First-principles data

BEEF-vdW run on MoRh6Ga (P4/mmm, no. 123), -1.2% strain applied along the [100] axis finished: density of states within about 0.2 eV of the Fermi level = 0.664 states/eV per atom